At the PBEsol level, W2FeB2 (space group P4/mbm, No. 127) shows a unit-cell parameter a of 5.710 angstrom, a c-axis length of 3.157 angstrom, a density ρ of 14.36 g/cm3 and an average nearest-neighbor distance of 2.118 angstrom. When it is measured, a = 5.69, c = 3.162 Å (ordered U3Si2 type, high-temperature form, X-ray powder diffraction).
At the r2SCAN level, ordered Hf1.5Ti0.5CS (space group P-3m1, No. 164) (-1.2% equibiaxial strain in (0001)) shows a unit-cell parameter a of 3.297 angstrom, a c-axis length of 23.79 angstrom, a density ρ of 9.961 g/cm3, an average nearest-neighbor distance of 2.331 angstrom, a minimum first-shell coordination distance d_min of Ti of 2.186 angstrom and a maximum first-shell Ti–neighbour separation r_max of 2.186 angstrom.
According to r2SCAN, Li4Zn3 (space group I4/mmm, No. 139) has a unit-cell parameter a of 3.005 angstrom, a c-axis length of 23.77 angstrom, a density ρ of 3.465 g/cm3, an average nearest-neighbor distance of 2.653 angstrom and a min. NN distance for Zn of 2.623 angstrom.
At the PBEsol level, CaZn3O4 (space group P1, No. 1) shows a unit-cell parameter a of 3.373 angstrom, a b of 5.767 angstrom, a c-axis length of 6.294 angstrom, a density ρ of 4.776 g/cm3 and an average nearest-neighbor distance of 1.995 angstrom.